* a-InGaZnO4 (cooling rate 270 K/ps), O atom (bonded to 2 In and 2 Ga; 3.33 Å from the defect) at an O vacancy holding one H (charge +1; as H on metal; the missing O was bonded to 2 In and 1 Zn; nearest metals Zn at 1.9 Å, In at 2.1 Å, In at 2.3 Å, Ga at 3.2 Å and Ga at 3.3 Å): r²SCAN (remark: not checked against measurements; a learned potential made the glass; without the cell's charged background, about 0.2 eV higher per unit of positive charge; with the core hole its sign may differ) O 1s BE shift (initial state only) vs. mean O BE of the defect-free film 0.53 eV, initial-state O 1s core-level binding energy shift relative to the same atom in the defect-free structure 0.08 eV